Calculated properties

(100)-oriented B3 MgTe surface, terminated by a half-occupied layer of Mg, with Te beneath, from the bulk band edges | r2SCAN+rVV10 | valence band maximum below the vacuum level 7.23 eV